DFT results

Task: estimate the r2SCAN meta-GGA result for Ni1 O3 Sr1 (P6_3mc).
Answer: volume 12.0 Å³/atom

Q: What does rev-vdW-DF2 give for Bi3 Se4 (R-3m) (+2% uniaxial deformation along [0001], cell otherwise fixed)?
A: The calculated band gap is 0.00 eV.

Q: What does r2SCAN+D3(BJ)-ATM+SOC give for C4OS5 (Pc) (at 2 GPa)?
A: The mean electron effective mass is 1.51 m_e.

Task: estimate the DFT (PBEsol) result for Ni6CoSi7 (P4/mmm) (-0.5% biaxial strain in the (100) plane).
Answer: volume 10.9 Å³/atom

Task: estimate the mTASK result for Ba1 O3 Sb1 (C2/m) (remark: doubtful).
Answer: hole mass (harmonic mean over directions) 0.589 m_e

Q: What does r2SCAN+rVV10 give for Al2 N5 Sc2 Y1 (R3m)?
A: The calculated band gap is 0.54 eV.

Task: estimate the DFT-LDA result for TiMo3W2PtAl (Pm).
Answer: density of states within about 0.2 eV of the Fermi level 1.034 states/eV per atom

Q: What does DFT (PBEsol) give for Pt2Cu3Ga2 (R3m) (+3% uniaxial strain along [0001])?
A: The density of states within about 0.2 eV of the Fermi level is 0.411 states/eV per atom, the energy relative to the unstrained cell is 7.449 meV/atom and the uniaxial stress, positive in tension is 5.710 GPa.

Q: What does PET-MAD-S 1.6 (machine-learned potential) give for Cu2HgPbSe2Te2 (C2) (-2% uniaxial strain along [001])?
A: The energy relative to the unstrained cell is 0.877 meV/atom and the uniaxial stress, positive in tension is -0.455 GPa.

Q: What does rev-vdW-DF2 give for CuSn3Zn2O6 (Cmm2)?
A: The net magnetic moment is 0.08 μB/atom.

Q: What does r2SCAN+D3(BJ) give for C10H4N2S2 (P-1) ((010) biaxial strain, ε_∥ = +1%, ε_⊥ = 0)?
A: The calculated band gap is 1.90 eV.

Task: estimate the DFT (PBEsol) result for Cu1 Gd1 Ge1 (P6_3/mmc).
Answer: formation energy -0.72 eV/atom

Task: estimate the DFT (PBEsol) result for Pb4Sn2Te3Se3 (C2/m).
Answer: volume 29.9 Å³/atom

Task: estimate the mBEEF result for Ga1 Na1 Te2 (P-4m2).
Answer: calculated band gap 0.82 eV

Q: What does HSE06 hybrid DFT give for Cd3 Mg1 Se1 Te3 (R3m)?
A: The calculated band gap is 1.63 eV.

Task: estimate the HSE06 hybrid DFT result for Ni2AgS4 (P2/m) (-2.4% biaxial strain in the (001) plane).
Answer: density of states within about 0.4 eV of the Fermi level 0.112 states/eV per atom